DFT results

Task: estimate the PBEsol result for a 5-atom W cluster on TiN(111) capped by 1 ML NH occupying the N sites of the following layer (unreacted with the surface) (remark: the same calculation in r2SCAN+rVV10 missed its lab check; rests on an intact structure that is metastable against reacting with the surface; an idealized termination).
Answer: energy of the heaped or upright form less the flat-lying form -5.08 eV

Task: estimate the rev-vdW-DF2 result for a 2-atom W cluster on α-cristobalite SiO2(101) with 4.9 Si-CH3 per nm² (unreacted with the surface) (remark: the same calculation in r2SCAN+rVV10 missed its lab check).
Answer: energy of the heaped or upright form less the flat-lying form -0.13 eV